{"formula": "Na₂Mn₃Cl₈(101̄1)", "sg": "R3̄m", "case": "Na-terminated, with 2 Cl beneath, from the bulk band edges", "xc": "HSE06", "E_vac − E_CBM [eV]": 2.15}
{"formula": "hexagonal GST124(101̄10)", "sg": "R3̄m", "case": "Te-terminated, with Sb beneath, from the bulk band edges", "xc": "HSE06", "E_vac − E_CBM [eV]": 3.99}